{"formula": "reaction AlH3(N(CH3)3)* → AlH3* + N(CH3)3* on Mo(110) carrying 14.3 preadsorbed Al per nm²", "case": "A = 1.12 nm²", "xc": "harmonic transition-state theory on r2SCAN+rVV10//rev-vdW-DF2", "remark": "the same calculation in rev-vdW-DF2 missed its lab check on clean surfaces' barriers; may be too fast, as any rise to the separated fragments isn't counted", "base-10 logarithm of the forward reaction rate constant in s⁻¹ at 200 °C": 4.5, "base-10 logarithm of the forward reaction rate constant in s⁻¹ at 300 °C": 6.1, "base-10 logarithm of the forward reaction rate constant in s⁻¹ at 400 °C": 7.3, "log10 of the reaction probability per gas-surface collision at 300 °C": 0.0}
{"formula": "surface step CpAlCl2(a) → AlCl2(a) + Cp(a) on a CoAl(110) slab terminated by both Al and Co", "xc": "harmonic transition-state theory on rev-vdW-DF2", "remark": "this method missed its lab check on barriers; an adsorbate's ring lies on the surface, and has nearly left its metal", "base-10 logarithm of the forward reaction rate constant in s⁻¹ at 200 °C": 7.0, "base-10 logarithm of the forward reaction rate constant in s⁻¹ at 300 °C": 8.2, "base-10 logarithm of the forward reaction rate constant in s⁻¹ at 400 °C": 9.0}
{"formula": "scission of surface-bound COOH into surface-bound CO and OH on the Hf/N termination of HfN(100)", "xc": "harmonic transition-state theory on RPBE//rev-vdW-DF2", "base-10 logarithm of the forward reaction rate constant in s⁻¹ at 200 °C": 7.3, "base-10 logarithm of the forward reaction rate constant in s⁻¹ at 300 °C": 8.2, "base-10 logarithm of the forward reaction rate constant in s⁻¹ at 400 °C": 8.9, "300 °C reverse rate constant per site at unit coverages, log10(k/s⁻¹)": -1.5}
{"formula": "the reaction SiCl3CH3* → SiCl2CH3* + Cl* on Si/Ti-terminated C54-TiSi2(131) (axes a < b < c)", "xc": "harmonic transition-state theory on RPBE//rev-vdW-DF2", "base-10 logarithm of the forward reaction rate constant in s⁻¹ at 200 °C": 8.1, "base-10 logarithm of the forward reaction rate constant in s⁻¹ at 300 °C": 8.8, "base-10 logarithm of the forward reaction rate constant in s⁻¹ at 400 °C": 9.4, "300 °C reverse rate constant per site at unit coverages, log10(k/s⁻¹)": -7.3, "log10 of the reaction probability per gas-surface collision at 300 °C": -8.1}
{"formula": "decomposition of surface-bound RuCl2(CO)3 to surface-bound RuCl(CO)3 and Cl on Ru(0001) with 11.8 coadsorbed Si atoms per nm²", "case": "A = 1.02 nm²", "xc": "harmonic transition-state theory on RPBE//rev-vdW-DF2", "remark": "the surface itself rearranges; an adsorbed state may be short-lived; it may split as it lands; the layer has a lower arrangement that the search missed; an earlier saddle may be higher; may be too fast, as any rise to the separated fragments isn't counted", "base-10 logarithm of the forward reaction rate constant in s⁻¹ at 200 °C": 12.7, "base-10 logarithm of the forward reaction rate constant in s⁻¹ at 300 °C": 12.7, "base-10 logarithm of the forward reaction rate constant in s⁻¹ at 400 °C": 12.7}
{"formula": "elementary step CH3C(O)2CHC(CH2)O* + O* → CH3C(O)2CHC(CH)O* + OH* on Ir(100)", "xc": "harmonic transition-state theory on rev-vdW-DF2", "remark": "this method missed its lab check on barriers", "log10 of the forward reaction rate per site in s⁻¹ at unit coverages and 200 °C": 1.4, "log10 of the forward reaction rate per site in s⁻¹ at unit coverages and 300 °C": 3.4, "log10 of the forward reaction rate per site in s⁻¹ at unit coverages and 400 °C": 4.8, "300 °C reverse rate constant per site at unit coverages, log10(k/s⁻¹)": 2.8}
{"formula": "iodine transfer from adsorbed SiFI3 to the Si-terminated HfSi(210) surface (b < c < a setting) to form adsorbed SiFI2", "xc": "harmonic transition-state theory on RPBE//rev-vdW-DF2", "remark": "an adsorbate has partly split; it probably has a faster way to split; no saddle, as the path falls straight to the products", "base-10 logarithm of the forward reaction rate constant in s⁻¹ at 200 °C": 9.6, "base-10 logarithm of the forward reaction rate constant in s⁻¹ at 300 °C": 10.0, "base-10 logarithm of the forward reaction rate constant in s⁻¹ at 400 °C": 10.3}
{"formula": "dissociation step Al(CH3CH(CH2)CH3)Cl2_ads → Al(CH3CH(CH2)CH3)Cl_ads + Cl_ads at the Al-terminated (10-11) facet of Ni2Al3", "xc": "harmonic transition-state theory on RPBE//rev-vdW-DF2", "base-10 logarithm of the forward reaction rate constant in s⁻¹ at 200 °C": 9.7, "base-10 logarithm of the forward reaction rate constant in s⁻¹ at 300 °C": 10.3, "base-10 logarithm of the forward reaction rate constant in s⁻¹ at 400 °C": 10.7, "300 °C reverse rate constant per site at unit coverages, log10(k/s⁻¹)": 10.8, "log10 of the reaction probability per gas-surface collision at 300 °C": 0.0}
{"formula": "reaction Rh(EtCp)(cod)* → Rh(EtCp)* + cod* on Rh(211) precovered with 7.9 O per nm²", "case": "1.78 nm² cell, cod: 1,5-cyclooctadiene", "xc": "harmonic transition-state theory on r2SCAN+rVV10//rev-vdW-DF2", "remark": "the same calculation in rev-vdW-DF2 missed its lab check on clean surfaces' barriers; the layer rearranges into a higher form than its reference, and a lower one may exist; DFT didn't follow the whole path; the slab's lower magnetic state isn't used; may be too fast, as any rise to the separated fragments isn't counted", "base-10 logarithm of the forward reaction rate constant in s⁻¹ at 200 °C": -0.9, "base-10 logarithm of the forward reaction rate constant in s⁻¹ at 300 °C": 1.7, "base-10 logarithm of the forward reaction rate constant in s⁻¹ at 400 °C": 3.6, "log10(reaction probability per collision from the gas) at 300 °C, site blocking by the layer ignored": -0.7}
{"formula": "the reaction RhCl(CO)2* → Rh(CO)2* + Cl* on Si-terminated MnP-type RhSi(011) (axes b < a < c) precovered with 12.6 H per nm²", "case": "1.58 nm² cell", "xc": "harmonic transition-state theory on rev-vdW-DF2", "remark": "this method missed its lab check on clean surfaces' barriers; the layer rearranges into a higher form than its reference, and a lower one may exist; it may split as it lands; may be too fast, as any rise to the separated fragments isn't counted", "base-10 logarithm of the forward reaction rate constant in s⁻¹ at 200 °C": 8.7, "base-10 logarithm of the forward reaction rate constant in s⁻¹ at 300 °C": 9.4, "base-10 logarithm of the forward reaction rate constant in s⁻¹ at 400 °C": 9.8}
{"formula": "decomposition of surface-bound RuCl2(CO)3 to surface-bound RuCl(CO)3 and Cl on Al-terminated RuAl(100) bearing an Cl precoverage of 3.7 per nm²", "case": "A = 1.07 nm²", "xc": "harmonic transition-state theory on optB88-vdW//rev-vdW-DF2", "remark": "the same calculation in rev-vdW-DF2 missed its lab check on clean surfaces' barriers; the barrier may be too high, as the path starts above the reactants' lowest state; the search may have missed a lower arrangement of the layer; may be too fast, as any rise to the separated fragments isn't counted", "base-10 logarithm of the forward reaction rate constant in s⁻¹ at 200 °C": 3.0, "base-10 logarithm of the forward reaction rate constant in s⁻¹ at 300 °C": 4.7, "base-10 logarithm of the forward reaction rate constant in s⁻¹ at 400 °C": 5.9, "log10(reaction probability per collision from the gas) at 300 °C, site blocking by the layer ignored": 0.0}
{"formula": "elementary step Ni(C2H5)Cl* + * → NiCl* + C2H5* on Al-terminated NiAl(100)", "xc": "harmonic transition-state theory on RPBE//rev-vdW-DF2", "base-10 logarithm of the forward reaction rate constant in s⁻¹ at 200 °C": 8.6, "base-10 logarithm of the forward reaction rate constant in s⁻¹ at 300 °C": 9.4, "base-10 logarithm of the forward reaction rate constant in s⁻¹ at 400 °C": 10.0, "300 °C reverse rate constant per site at unit coverages, log10(k/s⁻¹)": 5.8}
{"formula": "elementary step TaBr5* → TaBr4* + Br* on Al3Ta(110) (Al termination) with CH3CH(CH2)CH3 pre-adsorbed at 3.6 per nm²", "case": "A = 1.4 nm²", "xc": "harmonic transition-state theory on r2SCAN+rVV10//rev-vdW-DF2", "remark": "the same calculation in rev-vdW-DF2 missed its lab check on clean surfaces' barriers; the layer rearranges into a higher form than its reference, and a lower one may exist; may be too fast, as any rise to the separated fragments isn't counted", "base-10 logarithm of the forward reaction rate constant in s⁻¹ at 200 °C": 7.8, "base-10 logarithm of the forward reaction rate constant in s⁻¹ at 300 °C": 8.7, "base-10 logarithm of the forward reaction rate constant in s⁻¹ at 400 °C": 9.3}
{"formula": "reaction Zr(N(CH3)2)3(Cp)* → Zr(cyclo[CCHCHCHCH])(N(CH3)2)3* + H* on Al-terminated D023-ZrAl3(110)", "xc": "harmonic transition-state theory on rev-vdW-DF2", "remark": "this method missed its lab check on barriers", "base-10 logarithm of the forward reaction rate constant in s⁻¹ at 200 °C": 3.8, "base-10 logarithm of the forward reaction rate constant in s⁻¹ at 300 °C": 5.5, "base-10 logarithm of the forward reaction rate constant in s⁻¹ at 400 °C": 6.7, "300 °C reverse rate constant per site at unit coverages, log10(k/s⁻¹)": -0.5, "log10 of the reaction probability per gas-surface collision at 300 °C": -2.3}
{"formula": "MoO2Br_ads → MoO2_ads + Br_ads on silicon-terminated Mo5Si3(110)", "xc": "harmonic transition-state theory on optB88-vdW//rev-vdW-DF2", "remark": "the same calculation in rev-vdW-DF2 missed its lab check on barriers; no saddle, and the path may rise further", "base-10 logarithm of the forward reaction rate constant in s⁻¹ at 200 °C": 9.3, "base-10 logarithm of the forward reaction rate constant in s⁻¹ at 300 °C": 10.0, "base-10 logarithm of the forward reaction rate constant in s⁻¹ at 400 °C": 10.4, "300 °C reverse rate constant per site at unit coverages, log10(k/s⁻¹)": 9.0}
{"formula": "reaction Si3H8* → SiH3SiH2* + SiH3* on Ni/Si-terminated NiSi(111) precovered with 1.9 Me-amd per nm²", "case": "1.54 nm² cell, Me-amd: N,N'-dimethylacetamidinate", "xc": "harmonic transition-state theory on RPBE//rev-vdW-DF2", "remark": "the layer rearranges into a higher form than its reference, and a lower one may exist; an adsorbed state may be short-lived; it may split as it lands; the search may have missed a lower arrangement of the layer; the barrier may be far too high, as the top wasn't joined to the reactant; no saddle, as the path falls straight to the products; the reactant is unbound in this method, so this means little", "base-10 logarithm of the forward reaction rate constant in s⁻¹ at 200 °C": 2.4, "base-10 logarithm of the forward reaction rate constant in s⁻¹ at 300 °C": 4.0, "base-10 logarithm of the forward reaction rate constant in s⁻¹ at 400 °C": 5.1}
{"formula": "bond scission in SiH3CH3* to give CH3* and SiH3* on Si-terminated NiSi2(111) with a pre-existing Ni adlayer of 15.6 atoms per nm²", "case": "A = 1.15 nm²", "xc": "harmonic transition-state theory on rev-vdW-DF2", "remark": "this method missed its lab check on clean surfaces' barriers", "base-10 logarithm of the forward reaction rate constant in s⁻¹ at 200 °C": 4.4, "base-10 logarithm of the forward reaction rate constant in s⁻¹ at 300 °C": 5.8, "base-10 logarithm of the forward reaction rate constant in s⁻¹ at 400 °C": 6.9, "300 °C reverse rate constant per site at unit coverages, log10(k/s⁻¹)": 8.0, "log10 of the reaction probability per gas-surface collision at 300 °C": 0.0}
{"formula": "reaction cod* → cyclo[CH2CH2CHCHCH2CHCHCH]* + H* on Al/Cu-terminated η2-CuAl(001) (axes b < c < a)", "case": "cod: 1,5-cyclooctadiene", "xc": "harmonic transition-state theory on optB88-vdW//rev-vdW-DF2", "remark": "the same calculation in rev-vdW-DF2 missed its lab check on barriers", "base-10 logarithm of the forward reaction rate constant in s⁻¹ at 200 °C": 3.8, "base-10 logarithm of the forward reaction rate constant in s⁻¹ at 300 °C": 5.3, "base-10 logarithm of the forward reaction rate constant in s⁻¹ at 400 °C": 6.3, "300 °C reverse rate constant per site at unit coverages, log10(k/s⁻¹)": 6.1, "log10 of the reaction probability per gas-surface collision at 300 °C": -0.1}
{"formula": "reaction Cu(iPr-amd)* → Cu(CH3CH(CH2)NC(CH3)NCH(CH3)CH3)* + H* on Al-terminated θ-CuAl2(001) precovered with 5.5 C2H5 per nm²", "case": "1.83 nm² cell, iPr-amd: N,N'-diisopropylacetamidinate", "xc": "harmonic transition-state theory on rev-vdW-DF2", "remark": "this method missed its lab check on clean surfaces' barriers; the surface itself rearranges; the layer rearranges into a higher form than its reference, and a lower one may exist; an adsorbed state may be short-lived; may be too fast, as any rise to the separated fragments isn't counted", "base-10 logarithm of the forward reaction rate constant in s⁻¹ at 200 °C": -6.6, "base-10 logarithm of the forward reaction rate constant in s⁻¹ at 300 °C": -3.2, "base-10 logarithm of the forward reaction rate constant in s⁻¹ at 400 °C": -0.9}
{"formula": "reaction Zr(CH3)Cp2* → ZrCp2* + CH3* on Si-terminated ZrSi2(021) (axes c < a < b)", "xc": "harmonic transition-state theory on RPBE//rev-vdW-DF2", "base-10 logarithm of the forward reaction rate constant in s⁻¹ at 200 °C": 8.2, "base-10 logarithm of the forward reaction rate constant in s⁻¹ at 300 °C": 9.0, "base-10 logarithm of the forward reaction rate constant in s⁻¹ at 400 °C": 9.6, "300 °C reverse rate constant per site at unit coverages, log10(k/s⁻¹)": -2.1}
{"formula": "reaction Ru(CO)4* → Ru(CO)3* + CO* on Ru/Si-terminated CsCl-type RuSi(110) precovered with 10.3 H per nm²", "case": "A = 0.97 nm²", "xc": "harmonic transition-state theory on optB88-vdW//rev-vdW-DF2", "remark": "the same calculation in rev-vdW-DF2 missed its lab check on clean surfaces' barriers; the layer rearranges into a higher form than its reference, and a lower one may exist; it may split as it lands; only an estimate, as no saddle converged; may be too fast, as any rise to the separated fragments isn't counted", "base-10 logarithm of the forward reaction rate constant in s⁻¹ at 200 °C": 9.7, "base-10 logarithm of the forward reaction rate constant in s⁻¹ at 300 °C": 10.2, "base-10 logarithm of the forward reaction rate constant in s⁻¹ at 400 °C": 10.5}
{"formula": "surface reaction SiH2_ads → SiH_ads + H_ads on CoSi2(110), Co/Si termination", "xc": "harmonic transition-state theory on RPBE//rev-vdW-DF2", "remark": "the saddle has no imaginary mode on a rigid slab", "base-10 logarithm of the forward reaction rate constant in s⁻¹ at 200 °C": 13.0, "base-10 logarithm of the forward reaction rate constant in s⁻¹ at 300 °C": 13.1, "base-10 logarithm of the forward reaction rate constant in s⁻¹ at 400 °C": 13.1, "300 °C reverse rate constant per site at unit coverages, log10(k/s⁻¹)": 9.5}
{"formula": "reaction MoH2Cp2* → MoH2(cyclo[CCHCHCHCH])(Cp)* + H* on Si-terminated tetragonal MoSi2(112) precovered with 4.8 I per nm²", "case": "A = 1.65 nm²", "xc": "harmonic transition-state theory on rev-vdW-DF2", "remark": "this method missed its lab check on clean surfaces' barriers; the surface itself rearranges; the layer rearranges into a higher form than its reference, and a lower one may exist; may be too fast, as any rise to the separated fragments isn't counted", "base-10 logarithm of the forward reaction rate constant in s⁻¹ at 200 °C": 4.1, "base-10 logarithm of the forward reaction rate constant in s⁻¹ at 300 °C": 5.5, "base-10 logarithm of the forward reaction rate constant in s⁻¹ at 400 °C": 6.5}
{"formula": "dissociation of adsorbed SiH2Cl2 into adsorbed SiHCl2 and H on the Br-covered, Si-terminated Mo3Si(110) surface (7.4 Br nm⁻²)", "case": "A = 1.35 nm²", "xc": "harmonic transition-state theory on r2SCAN+rVV10//rev-vdW-DF2", "remark": "the same calculation in rev-vdW-DF2 missed its lab check on clean surfaces' barriers; the saddle has no imaginary mode on a rigid slab; the layer rearranges into a higher form than its reference, and a lower one may exist", "base-10 logarithm of the forward reaction rate constant in s⁻¹ at 200 °C": 0.0, "base-10 logarithm of the forward reaction rate constant in s⁻¹ at 300 °C": 2.0, "base-10 logarithm of the forward reaction rate constant in s⁻¹ at 400 °C": 3.4, "log10(reaction probability per collision from the gas) at 300 °C, site blocking by the layer ignored": -11.3}